Relaxed structures from a DFT study of interstitial O near the interface of amorphous HfO2 on amorphous In3GaZn2O8

They can include metastable forms and reference structures, such as a clean host or a free molecule. Learned potentials proposed many of the starting structures, and made any amorphous part.

A periodic cell (Ga10Hf40In30O161Zn20, charge -1, net moment 1 μB), relaxed in r2SCAN:
261
Lattice="11 0 0 0 11 0 0 0 26.6804" pbc="T T T"
O 7.961 0.957 0.002
In 1.709 9.217 0.203
O 4.392 5.832 0.337
O 4.764 0.366 0.695
Ga 0.871 4.064 0.732
O 3.436 8.255 0.779
O 10.513 5.37 0.912
In 9.677 1.827 0.96
Zn 4.951 2.172 1.138
O 0.456 7.734 1.083
O 7.301 9.621 1.377
O 7.048 5.314 1.459
Zn 6.951 7.427 1.571
O 8.912 7.366 1.663
In 9.584 9.417 1.769
In 1.95 0.932 1.897
O 0.609 2.579 1.898
In 4.859 9.616 1.88
O 0.685 10.206 1.869
Zn 7.142 0.5 2.033
O 1.96 5.06 1.968
In 3.662 6.559 2.125
In 8.915 5.233 2.35
Ga 0.74 6.444 2.404
O 9.162 0.387 2.467
O 3.51 2.242 2.51
O 6.42 2.353 2.522
Zn 5.968 4.204 2.542
O 9.17 3.171 2.788
O 5.379 7.694 2.766
O 3.111 10.437 2.961
Zn 3.002 3.877 3.34
O 2.094 7.332 3.335
O 4.597 5.088 3.501
O 5.803 10.782 3.489
O 10.522 5.902 3.671
In 1.521 9.261 3.675
Zn 4.244 0.896 3.823
O 10.259 9.099 3.88
Zn 7.729 2.398 3.962
In 10.996 3.373 4.001
O 7.888 5.631 4.24
O 0.643 1.293 4.293
In 9.92 0.126 4.499
In 9.239 7.38 4.634
In 5.756 6.635 4.678
O 1.827 3.991 4.824
O 7.288 8.127 4.858
O 8.004 0.708 4.974
In 6.624 9.985 5.262
O 3.475 1.362 5.487
O 7.037 3.107 5.684
O 9.784 3.677 5.655
O 3.827 6.945 5.687
O 1.824 9.339 5.75
Ga 8.08 4.657 5.856
In 1.518 1.123 6.226
In 2.596 5.306 6.233
O 4.731 9.733 6.297
O 6.307 5.535 6.361
O 10.621 0.026 6.523
O 9.892 7.91 6.537
Ga 3.332 8.509 6.51
Ga 4.248 0.431 6.885
Zn 5.485 3.608 6.857
In 7.611 1.434 6.971
Zn 0.29 9.167 6.964
O 7.411 10.357 7.19
O 5.546 1.592 7.418
O 3.819 4.26 7.5
O 8.79 5.301 7.474
O 1 5.537 7.492
In 10.569 3.975 7.665
O 2.728 0.298 7.896
O 0.838 2.244 7.918
Ga 9.132 7.044 7.93
O 9.066 2.327 8.093
Zn 6.352 6.065 8.175
O 2.83 8.102 8.248
In 10.302 0.578 8.559
O 7.528 7.558 8.749
O 6.321 4.085 8.806
O 0.483 9.756 8.853
Zn 1.461 6.734 8.976
In 7.008 9.672 9.08
Zn 2.123 1.932 9.343
O 10.397 7.024 9.282
Zn 5.399 1.309 9.418
In 2.628 9.795 9.511
In 4.303 4.463 9.553
O 4.957 10.377 9.595
O 7.268 1.201 9.703
In 8.007 3.36 9.75
O 9.036 10.025 9.724
O 10.042 4.236 9.801
O 5.264 6.435 9.825
O 3.971 2.443 9.883
O 2.641 5.645 10.233
Ga 10.497 8.796 10.245
O 10.418 1.194 10.519
O 2.303 0.449 10.733
O 1.332 8.014 10.696
Ga 9.796 5.903 10.775
In 7.005 7.064 10.998
In 3.751 7.191 11.11
In 8.513 0.556 11.246
O 1.642 2.955 11.186
O 7.998 5.255 11.166
O 6.64 9.094 11.165
O 9.158 7.657 11.333
In 10.595 3.025 11.593
O 3.537 9.153 11.6
Ga 5.143 10.126 11.564
Zn 0.755 0.382 11.843
O 8.483 2.686 11.767
In 3.551 1.916 11.927
O 4.051 4.071 12.089
In 2.022 4.782 12.104
O 10.8 9.686 12.065
O 5.426 0.89 12.229
O 10.864 5.239 12.176
O 5.391 6.758 12.54
In 1.345 8.347 12.776
Zn 8.046 4.209 12.903
O 8.072 10.697 13.048
In 9.132 8.793 13.101
O 10.81 1.498 13.153
O 2.58 6.584 13.177
Ga 4.979 5.097 13.264
O 2.604 0.99 13.565
O 5.211 9.852 13.671
O 6.394 4.091 13.8
O 10.714 7.505 13.872
O 1.22 3.915 13.953
Zn 5.871 8.043 13.982
O 7.723 7.69 14.062
Hf 6.356 0.424 14.222
Zn 3.381 10.367 14.332
O 9.203 4.584 14.407
Hf 10.977 5.588 14.378
Zn 9.774 0.702 14.68
Hf 1.176 2.02 14.693
O 2.247 8.77 14.654
O 4.31 5.293 14.998
O 5.197 1.932 15.094
Hf 3.131 6.992 15.341
O 8.07 0.444 15.403
O 0.477 10.925 15.373
Zn 8.294 6.709 15.562
O 10.425 2.411 15.665
O 4.897 7.97 15.664
Hf 5.81 3.898 15.778
O 1.489 5.9 15.824
O 2.456 2.369 16.227
O 10.005 5.953 16.249
O 5.844 10.761 16.172
O 3.111 10.722 16.282
O 7.479 2.811 16.383
Hf 9.261 3.862 16.429
O 6.946 5.456 16.371
Hf 1.367 9.731 16.675
Hf 4.338 1.204 16.853
O 7.646 7.945 17.032
O 2.489 7.827 17.248
Hf 5.812 8.933 17.192
Hf 7.792 0.927 17.33
O 4.636 3.406 17.342
O 10.801 8.293 17.374
O 0.158 4.112 17.58
Hf 0.667 6.425 17.661
O 9.482 10.696 17.659
Hf 2.043 3.325 17.912
O 9.247 2.092 18.246
O 8.64 4.658 18.205
O 5.945 1.277 18.321
Hf 7.089 6.022 18.339
Hf 9.04 8.815 18.325
O 5.317 7.386 18.423
O 4.492 9.897 18.506
O 7.221 10.025 18.5
O 1.285 10.672 18.468
O 3.37 1.875 18.681
O 2.207 5.192 18.718
O 0.906 2.144 19.118
Hf 10.49 0.575 19.229
O 5.978 4.814 19.309
Hf 10.072 3.688 19.429
Hf 3.644 8.141 19.409
Hf 5.245 3.003 19.466
O 10.696 5.874 19.491
O 8.356 7.194 19.477
O 1.517 7.718 19.72
O 9.991 9.496 19.995
Hf 5.89 10.687 20.025
Hf 2.508 0.678 20.099
O 6.842 2.469 20.51
O 4.528 1.027 20.739
O 9.842 1.953 20.706
O 8.733 4.502 20.718
Hf 1.539 5.787 20.653
O 3.645 6.572 20.701
O 2.729 9.719 20.722
O 5.084 9.018 20.888
O 0.642 0.186 20.994
O 0.516 3.995 21.026
Hf 9.297 6.349 21.142
O 4.309 3.688 21.166
Hf 0.709 9.074 21.164
O 7.36 10.682 21.322
O 2.322 1.904 21.738
O 0.099 6.976 21.86
Hf 7.507 3.509 22.008
Hf 0.334 2.152 22.088
O 8.035 7.617 22.073
O 6.419 5.236 22.344
Hf 4.397 5.457 22.272
O 2.255 5.634 22.553
Hf 3.886 9.121 22.607
Hf 8.243 9.543 22.59
Hf 4.181 2.084 22.708
O 1.937 8.533 22.748
O 10.243 9.42 22.768
O 8.84 5.367 23.07
O 4.329 10.963 23.142
O 6.218 2.396 23.265
O 8.918 2.636 23.288
O 4.868 7.426 23.304
O 3.98 3.991 23.635
O 0.598 0.675 23.704
O 0.462 3.257 23.806
Hf 7.223 6.61 23.807
Hf 1.39 6.884 23.853
O 7.281 8.702 24.165
O 8.604 10.922 24.241
Hf 9.737 4.223 24.55
O 3.234 1.711 24.564
Hf 7.543 1.75 24.718
Hf 10.504 10.256 24.674
O 3.43 9.153 24.79
O 5.693 5.698 24.893
O 10.973 5.9 24.912
O 6.139 0.333 25.017
O 2.868 6.339 25.045
Hf 1.212 1.881 25.25
O 0.545 8.479 25.202
Hf 4.153 10.986 25.36
O 8.082 3.529 25.54
O 8.451 6.207 25.451
Hf 3.896 4.408 25.594
Hf 4.552 7.474 25.627
Hf 7.304 9.859 25.957
O 10.814 0.583 26.165
O 10.643 3.13 26.189
O 9.318 9.126 26.224
O 5.341 3.27 26.345
O 2.226 3.499 26.277
Zn 6.785 4.768 26.309
O 6.578 7.636 26.342
O 5.372 9.3 26.282
Hf 10.051 7.101 26.356
O 2.302 0.265 26.468

A periodic cell (Ga10Hf40In30O161Zn20), relaxed in r2SCAN:
261
Lattice="11 0 0 0 11 0 0 0 26.6804" pbc="T T T"
In 1.723 9.234 0.212
O 4.339 5.727 0.303
O 4.855 0.172 0.595
Ga 0.866 4.078 0.737
O 3.436 8.22 0.739
O 10.517 5.38 0.91
In 9.651 1.841 0.96
Zn 5.026 2.004 1.098
O 0.438 7.757 1.094
O 7.433 9.618 1.416
O 7.025 5.313 1.474
O 8.922 7.347 1.671
Zn 6.995 7.458 1.717
In 9.65 9.398 1.788
In 1.905 0.95 1.946
O 0.596 2.603 1.905
In 4.784 9.567 1.948
O 0.711 10.203 1.875
O 1.954 5.05 1.982
In 3.666 6.503 2.093
Zn 7.197 0.415 2.199
In 8.913 5.23 2.348
O 3.549 2.202 2.446
Ga 0.745 6.453 2.406
O 9.213 0.395 2.473
O 6.423 2.288 2.519
Zn 5.968 4.141 2.526
O 9.156 3.171 2.775
O 5.35 7.669 2.774
O 3.101 10.445 2.975
Zn 3.023 3.83 3.321
O 2.122 7.338 3.301
O 4.608 5.052 3.482
O 5.788 10.727 3.504
O 10.534 5.893 3.672
In 1.529 9.246 3.704
Zn 4.26 0.899 3.827
O 10.28 9.092 3.892
Zn 7.746 2.412 3.973
In 0.003 3.382 3.996
O 7.899 5.619 4.24
O 0.675 1.282 4.268
In 9.937 0.128 4.513
In 9.25 7.366 4.649
In 5.749 6.601 4.685
O 1.855 3.954 4.812
O 7.287 8.112 4.792
O 8 0.688 4.953
In 6.633 9.951 5.293
O 3.498 1.361 5.484
O 9.787 3.656 5.644
O 7.043 3.097 5.682
O 3.831 6.924 5.687
O 1.836 9.304 5.764
Ga 8.085 4.649 5.859
In 1.536 1.156 6.223
In 2.604 5.279 6.232
O 4.738 9.718 6.305
O 6.317 5.525 6.366
O 10.648 0.04 6.518
O 9.881 7.932 6.541
Ga 3.345 8.485 6.528
Ga 4.255 0.419 6.89
Zn 5.492 3.593 6.874
In 7.62 1.423 6.97
Zn 0.299 9.17 6.971
O 7.439 10.344 7.193
O 5.559 1.577 7.416
O 3.824 4.247 7.506
O 8.81 5.308 7.457
O 1.002 5.542 7.474
In 10.574 3.979 7.666
O 2.728 0.299 7.885
O 0.851 2.259 7.915
Ga 9.136 7.05 7.935
O 9.074 2.326 8.084
Zn 6.355 6.063 8.18
O 2.847 8.096 8.267
In 10.315 0.581 8.56
O 7.53 7.558 8.746
O 6.327 4.082 8.802
O 0.492 9.759 8.852
Zn 1.463 6.731 8.971
In 7.018 9.676 9.089
Zn 2.126 1.945 9.349
O 10.406 7.026 9.279
Zn 5.407 1.31 9.424
In 2.632 9.803 9.511
In 4.307 4.464 9.563
O 4.962 10.377 9.588
O 7.279 1.194 9.693
In 8.013 3.359 9.748
O 9.047 10.029 9.723
O 10.044 4.242 9.796
O 5.268 6.432 9.825
O 3.979 2.444 9.882
O 2.641 5.65 10.23
Ga 10.505 8.799 10.249
O 10.428 1.203 10.516
O 2.306 0.458 10.73
O 1.334 8.018 10.701
Ga 9.798 5.91 10.774
In 7.006 7.067 11.003
In 3.749 7.205 11.093
In 8.525 0.562 11.244
O 1.648 2.965 11.186
O 8.002 5.261 11.161
O 6.643 9.098 11.166
O 9.162 7.663 11.329
In 10.6 3.035 11.588
O 3.537 9.162 11.599
Ga 5.144 10.131 11.561
Zn 0.761 0.389 11.845
O 8.486 2.691 11.762
In 3.554 1.924 11.927
O 4.054 4.081 12.081
In 2.025 4.795 12.104
O 10.803 9.696 12.068
O 5.43 0.896 12.222
O 10.865 5.245 12.175
O 5.384 6.774 12.534
In 1.345 8.354 12.78
Zn 8.051 4.216 12.896
O 8.072 10.704 13.043
O 10.81 1.512 13.15
In 9.131 8.8 13.098
O 2.576 6.595 13.189
Ga 4.981 5.111 13.254
O 2.602 0.998 13.563
O 5.207 9.861 13.671
O 6.397 4.107 13.789
O 10.711 7.514 13.873
O 1.223 3.931 13.954
Zn 5.866 8.052 13.98
O 7.719 7.698 14.055
Hf 6.358 0.431 14.211
Zn 3.38 10.373 14.329
O 9.2 4.599 14.406
Hf 10.976 5.598 14.375
Zn 9.77 0.721 14.672
Hf 1.175 2.035 14.687
O 2.24 8.778 14.67
O 4.312 5.304 14.992
O 5.198 1.942 15.082
Hf 3.134 6.996 15.341
O 8.07 0.455 15.396
O 0.474 10.945 15.371
Zn 8.288 6.721 15.557
O 10.425 2.429 15.665
O 4.894 7.984 15.667
Hf 5.814 3.909 15.762
O 1.486 5.917 15.833
O 2.456 2.389 16.22
O 5.848 10.774 16.171
O 9.998 5.966 16.251
O 3.109 10.734 16.282
O 7.479 2.82 16.378
Hf 9.253 3.876 16.425
O 6.946 5.465 16.371
Hf 1.362 9.745 16.659
Hf 4.336 1.22 16.837
O 7.641 7.959 17.034
Hf 5.81 8.948 17.192
Hf 7.785 0.935 17.319
O 4.65 3.42 17.335
O 2.503 7.838 17.278
O 10.799 8.304 17.366
O 0.139 4.125 17.587
Hf 0.648 6.435 17.654
O 9.477 10.702 17.652
Hf 2.022 3.332 17.905
O 8.626 4.665 18.211
O 5.939 1.286 18.308
O 9.235 2.095 18.252
Hf 7.075 6.036 18.337
Hf 9.039 8.824 18.321
O 5.307 7.399 18.421
O 4.487 9.911 18.517
O 7.222 10.039 18.515
O 1.284 10.681 18.463
O 3.36 1.893 18.665
O 2.19 5.2 18.712
O 0.892 2.148 19.114
Hf 10.48 0.58 19.224
O 5.98 4.826 19.328
Hf 5.239 3.01 19.431
Hf 10.051 3.694 19.428
Hf 3.604 8.156 19.36
O 10.676 5.887 19.498
O 8.339 7.208 19.485
O 1.484 7.729 19.725
O 10.001 9.503 19.986
Hf 5.898 10.704 20.032
Hf 2.5 0.676 20.068
O 6.827 2.453 20.499
Hf 1.524 5.793 20.632
O 4.517 1.045 20.716
O 9.828 1.958 20.713
O 8.724 4.513 20.735
O 3.626 6.595 20.662
O 2.719 9.717 20.716
O 5.085 9.046 20.908
O 0.639 0.194 20.991
O 0.502 4.002 21.022
O 4.288 3.702 21.125
Hf 9.281 6.366 21.137
Hf 0.699 9.087 21.166
O 7.334 10.684 21.379
O 2.307 1.927 21.7
O 0.087 6.991 21.876
Hf 7.482 3.502 21.986
Hf 0.333 2.161 22.067
O 8.017 7.63 22.097
Hf 4.393 5.487 22.209
O 6.41 5.233 22.345
O 2.253 5.651 22.526
Hf 4.151 2.134 22.641
Hf 3.89 9.144 22.587
Hf 8.202 9.546 22.655
O 1.943 8.565 22.782
O 10.213 9.43 22.774
O 4.237 0.023 23.111
O 8.838 5.383 23.087
O 6.176 2.393 23.254
O 8.854 2.638 23.307
O 4.819 7.402 23.299
O 3.985 4.034 23.587
O 0.622 0.679 23.706
O 0.414 3.255 23.801
Hf 7.237 6.598 23.808
Hf 1.343 6.881 23.808
O 7.279 8.676 24.26
O 8.607 10.934 24.281
O 3.223 1.815 24.554
Hf 9.706 4.22 24.554
Hf 7.482 1.771 24.709
Hf 10.531 10.259 24.662
O 3.593 9.204 24.835
O 5.708 5.703 24.919
O 10.94 5.909 24.901
O 6.123 0.244 24.986
O 2.816 6.324 25.025
O 0.586 8.495 25.2
Hf 4.11 0.105 25.282
Hf 1.169 1.905 25.26
O 8.414 6.227 25.493
O 8.059 3.524 25.56
Hf 3.906 4.296 25.563
Hf 4.464 7.376 25.565
Hf 7.414 9.956 26.022
O 10.803 0.591 26.169
O 10.621 3.14 26.197
O 9.355 9.131 26.216
O 5.358 3.14 26.286
O 2.2 3.504 26.273
Zn 6.773 4.766 26.329
Hf 10.047 7.094 26.354
O 2.312 0.308 26.469
O 6.406 7.713 26.496
O 5.63 8.968 26.463
O 7.944 0.957 26.667

A periodic cell (Ga10Hf40In30O161Zn20, charge -1, net moment 1 μB), relaxed in r2SCAN:
261
Lattice="11 0 0 0 11 0 0 0 26.6804" pbc="T T T"
O 5.207 3.349 0.011
O 6.066 8.254 0.024
In 1.674 9.339 0.28
O 4.254 5.844 0.456
O 5.085 10.873 0.491
Ga 0.833 4.116 0.705
O 10.476 5.413 0.888
Zn 4.995 1.731 1.03
In 9.636 1.844 0.954
O 3.411 8.303 1.002
O 0.392 7.812 1.09
O 7.006 5.354 1.413
O 7.393 9.712 1.53
Zn 6.913 7.412 1.551
O 8.861 7.367 1.646
In 9.588 9.414 1.79
O 0.564 2.657 1.901
O 0.693 10.235 1.939
Zn 5.692 4.074 1.988
O 1.9 5.06 2.001
In 1.856 0.995 2.05
In 4.855 9.528 2.1
Zn 7.223 0.459 2.319
In 8.848 5.249 2.343
In 3.613 6.522 2.297
O 3.567 2.163 2.442
Ga 0.678 6.466 2.367
O 9.248 0.426 2.477
O 6.381 2.249 2.455
O 9.114 3.198 2.781
O 5.384 7.622 2.877
O 3.112 10.456 3.029
Zn 3.032 3.804 3.309
O 4.642 4.963 3.411
O 2 7.312 3.393
O 5.777 10.739 3.616
O 10.491 5.882 3.653
In 1.519 9.259 3.726
Zn 4.257 0.925 3.863
Zn 7.629 2.495 3.927
O 10.251 9.113 3.905
In 10.979 3.448 3.97
O 0.687 1.317 4.253
O 7.908 5.625 4.274
In 9.938 0.168 4.504
In 5.818 6.506 4.665
In 9.253 7.379 4.659
O 1.858 3.934 4.809
O 7.992 0.708 4.928
O 7.299 8.077 4.929
In 6.653 9.927 5.349
O 3.506 1.385 5.525
O 7.05 3.101 5.687
O 9.808 3.669 5.665
O 3.85 6.894 5.664
O 1.867 9.299 5.782
Ga 8.106 4.642 5.876
In 1.539 1.204 6.218
In 2.61 5.265 6.222
O 6.316 5.484 6.395
O 4.755 9.705 6.368
O 10.672 0.056 6.508
Ga 3.371 8.451 6.524
O 9.922 7.919 6.553
Ga 4.255 0.412 6.913
In 7.642 1.434 6.935
Zn 5.491 3.579 6.879
Zn 0.321 9.18 6.964
O 7.5 10.36 7.217
O 5.58 1.561 7.421
O 3.817 4.225 7.511
O 8.81 5.308 7.482
O 1.017 5.535 7.478
In 10.583 3.984 7.679
O 2.724 0.314 7.904
O 0.853 2.266 7.928
Ga 9.148 7.056 7.938
O 9.076 2.321 8.09
Zn 6.377 6.054 8.19
O 2.865 8.08 8.271
In 10.318 0.574 8.556
O 6.332 4.065 8.821
O 7.541 7.562 8.753
O 0.501 9.754 8.853
Zn 1.475 6.726 8.97
In 7.034 9.686 9.099
Zn 2.143 1.927 9.345
O 10.414 7.016 9.287
Zn 5.429 1.313 9.426
In 2.644 9.796 9.504
In 4.312 4.455 9.56
O 4.975 10.379 9.592
O 7.293 1.18 9.724
O 9.064 10.02 9.738
In 8.021 3.342 9.757
O 10.052 4.232 9.806
O 5.279 6.423 9.826
O 3.991 2.435 9.887
O 2.65 5.641 10.235
Ga 10.518 8.791 10.251
O 10.444 1.197 10.513
O 2.32 0.446 10.735
O 1.337 8.008 10.703
Ga 9.806 5.901 10.78
In 7.017 7.061 11.001
In 3.762 7.194 11.092
O 1.661 2.957 11.189
O 8.01 5.252 11.168
O 6.651 9.09 11.17
In 8.551 0.551 11.26
O 9.17 7.653 11.337
In 10.614 3.027 11.59
O 3.545 9.151 11.586
Ga 5.152 10.126 11.562
Zn 0.776 0.377 11.847
O 8.502 2.683 11.773
In 3.562 1.915 11.929
O 4.064 4.07 12.087
In 2.036 4.784 12.111
O 10.812 9.687 12.075
O 5.436 0.891 12.229
O 10.876 5.238 12.18
O 5.396 6.759 12.532
In 1.351 8.339 12.78
Zn 8.058 4.208 12.903
O 10.817 1.502 13.144
In 9.141 8.785 13.107
O 8.088 10.689 13.053
O 2.591 6.584 13.186
Ga 4.991 5.1 13.26
O 2.604 0.983 13.558
O 5.211 9.846 13.65
O 6.405 4.097 13.799
O 10.719 7.5 13.877
O 1.228 3.918 13.96
Zn 5.877 8.043 13.972
O 7.728 7.682 14.064
Hf 6.359 0.42 14.216
Zn 3.385 10.354 14.318
O 9.206 4.588 14.411
Hf 10.983 5.586 14.385
Zn 9.77 0.709 14.657
Hf 1.18 2.018 14.691
O 2.245 8.76 14.664
O 4.313 5.287 14.993
O 5.201 1.927 15.089
Hf 3.143 6.985 15.341
O 8.076 0.446 15.398
O 0.47 10.928 15.354
Zn 8.286 6.698 15.57
O 10.429 2.411 15.659
O 4.904 7.967 15.654
Hf 5.817 3.893 15.774
O 1.492 5.916 15.836
O 5.839 10.739 16.135
O 2.461 2.372 16.22
O 10.004 5.948 16.256
O 3.096 10.72 16.257
O 7.487 2.81 16.376
Hf 9.264 3.861 16.434
O 6.935 5.454 16.389
Hf 1.349 9.739 16.659
Hf 4.334 1.179 16.837
O 7.667 7.937 17.041
Hf 5.832 8.928 17.181
Hf 7.816 0.927 17.32
O 4.648 3.411 17.344
O 2.523 7.835 17.281
O 10.81 8.287 17.358
O 0.146 4.106 17.582
Hf 0.651 6.412 17.671
O 9.508 10.688 17.654
Hf 2.033 3.31 17.912
O 9.256 2.084 18.243
O 8.629 4.648 18.21
O 5.949 1.268 18.276
Hf 9.06 8.808 18.332
Hf 7.081 6.021 18.361
O 5.316 7.38 18.398
O 1.293 10.685 18.445
O 4.51 9.915 18.457
O 7.252 10.038 18.483
O 3.37 1.857 18.661
O 2.182 5.178 18.702
O 0.905 2.142 19.124
Hf 10.504 0.563 19.233
Hf 3.581 8.141 19.304
Hf 5.245 2.986 19.425
Hf 10.068 3.685 19.438
O 5.985 4.813 19.37
O 10.678 5.865 19.504
O 8.355 7.191 19.489
O 1.462 7.71 19.7
O 10.04 9.482 19.986
Hf 5.932 10.736 19.988
Hf 2.519 0.663 20.1
O 6.848 2.382 20.441
Hf 1.532 5.786 20.643
O 3.591 6.556 20.583
O 4.528 1.018 20.718
O 9.837 1.944 20.707
O 8.722 4.507 20.723
O 2.732 9.684 20.653
O 5.119 9.061 20.798
O 0.658 0.173 21.004
O 0.498 3.996 21.035
O 4.276 3.625 21.107
Hf 9.299 6.35 21.17
Hf 0.741 9.069 21.193
O 7.348 10.655 21.356
O 2.306 1.917 21.723
O 0.121 6.992 21.885
Hf 7.521 3.414 21.952
Hf 0.327 2.144 22.105
Hf 4.401 5.428 22.149
O 8.012 7.633 22.068
O 6.423 5.064 22.41
O 2.281 5.631 22.536
Hf 4.067 9.025 22.507
Hf 8.23 9.541 22.646
Hf 4.163 2.103 22.672
O 2.085 8.506 22.771
O 10.245 9.427 22.773
O 5.074 7.233 22.851
O 8.852 5.412 23.078
O 4.108 10.969 23.08
O 6.222 2.303 23.195
O 8.948 2.616 23.247
O 4.086 4.027 23.651
Hf 7.105 6.624 23.718
O 0.591 0.696 23.754
O 0.462 3.276 23.8
Hf 1.372 6.886 23.834
O 8.609 10.952 24.208
O 7.284 8.694 24.262
O 3.23 1.775 24.548
Hf 9.745 4.22 24.495
O 4.927 9.072 24.512
Hf 7.559 1.721 24.672
Hf 10.467 10.261 24.704
O 10.936 5.902 24.908
O 6.093 0.358 24.988
O 2.874 6.375 25.018
O 5.637 5.919 25.056
Hf 4.076 0.014 25.222
O 0.42 8.456 25.196
Hf 1.224 1.896 25.301
O 3.023 9.238 25.322
O 8.012 3.566 25.432
O 8.336 6.341 25.462
Hf 3.908 4.465 25.617
Hf 4.341 7.559 25.911
Hf 7.167 9.924 26.116
O 10.891 0.525 26.228
O 10.59 3.109 26.178
O 2.163 3.631 26.195
Zn 6.924 4.954 26.219
O 9.207 9.198 26.248
Hf 9.987 7.146 26.316
O 2.425 0.524 26.623
O 7.963 0.981 26.62
